According to scalar-relativistic ωB97M-V, the isolated neutral Sr–I diatomic system (lowest-lying state found, unrestricted orbitals) (remark: unlike r2SCAN's) has a Nα − Nβ at R = 1.1 Å of 1 and a Nα − Nβ at R = 1.4 Å of 1.

According to scalar-relativistic MP2, the isolated neutral C–Ca diatomic system (lowest-lying state found, unrestricted orbitals) (remark: unlike r2SCAN's) has a Nα − Nβ at R = 0.15 Å of 2 and a Nα − Nβ at R = 1.8 Å of 4.

According to scalar-relativistic r²SCAN, the isolated neutral Ca–Pb diatomic system (lowest-lying state found, unrestricted orbitals) has a Nα − Nβ at R = 2.2 Å of 2.

According to scalar-relativistic r²SCAN, the isolated neutral Ni–Pb diatomic system (lowest-lying state found, unrestricted orbitals) has a Nα − Nβ at R = 1.4 Å of 2, a Nα − Nβ at R = 1.5 Å of 2, a Nα − Nβ at R = 1.6 Å of 0.00, a Nα − Nβ at R = 1.8 Å of 0.00 and a Nα − Nβ at R = 2 Å of 0.00.

According to scalar-relativistic r²SCAN, the isolated neutral Nb–Lu diatomic system (lowest-lying state found, unrestricted orbitals) has a Nα − Nβ at R = 0.35 Å of 4, a Nα − Nβ at R = 0.4 Å of 0.00, a Nα − Nβ at R = 0.45 Å of 0.00, a Nα − Nβ at R = 0.5 Å of 0.00, a Nα − Nβ at R = 0.6 Å of 0.00 and a Nα − Nβ at R = 0.7 Å of 0.00.

According to scalar-relativistic r²SCAN, the isolated neutral Be–Co diatomic system (lowest-lying state found, unrestricted orbitals) has a Nα − Nβ at R = 1.4 Å of 1.

According to scalar-relativistic r²SCAN, an isolated pair of neutral Fe and Ag atoms (lowest electronic state found, spin-unrestricted) has a Nα − Nβ at R = 0.8 Å of 3, a Nα − Nβ at R = 0.9 Å of 3, a Nα − Nβ at R = 1 Å of 3, a Nα − Nβ at R = 1.1 Å of 3, a Nα − Nβ at R = 1.2 Å of 3 and a Nα − Nβ at R = 1.3 Å of 3.

At the scalar-relativistic Hartree-Fock level, the isolated neutral Zr–Tl diatomic system (lowest-lying state found, unrestricted orbitals) (remark: unlike r2SCAN's) shows a Nα − Nβ at R = 0.4 Å of 5, a Nα − Nβ at R = 0.8 Å of 5, a Nα − Nβ at R = 0.9 Å of 5, a Nα − Nβ at R = 1 Å of 5, a Nα − Nβ at R = 1.1 Å of 5 and a Nα − Nβ at R = 1.2 Å of 5.

At the scalar-relativistic PBE0 level, an isolated pair of neutral Pt and Pb atoms (lowest electronic state found, spin-unrestricted) (remark: unlike r2SCAN's) shows a Nα − Nβ at R = 0.5 Å of 2 and a Nα − Nβ at R = 1.5 Å of 0.00.

According to scalar-relativistic r²SCAN, the isolated neutral Mn–Rh diatomic system (lowest-lying state found, unrestricted orbitals) has a Nα − Nβ at R = 0.25 Å of 2, a Nα − Nβ at R = 0.3 Å of 0.00, a Nα − Nβ at R = 0.35 Å of 0.00, a Nα − Nβ at R = 0.4 Å of 2, a Nα − Nβ at R = 0.45 Å of 2 and a Nα − Nβ at R = 0.5 Å of 2.

According to scalar-relativistic r²SCAN, the isolated neutral S–Ca diatomic system (lowest-lying state found, unrestricted orbitals) (remark: spin-contaminated, so the true ground state's may differ) has a Nα − Nβ at R = 0.8 Å of 2.

According to scalar-relativistic r²SCAN, an isolated pair of neutral H and Cu atoms (lowest electronic state found, spin-unrestricted) has a Nα − Nβ at R = 0.25 Å of 0.00, a Nα − Nβ at R = 0.3 Å of 0.00, a Nα − Nβ at R = 0.35 Å of 0.00, a Nα − Nβ at R = 0.4 Å of 0.00, a Nα − Nβ at R = 0.45 Å of 0.00 and a Nα − Nβ at R = 0.5 Å of 0.00.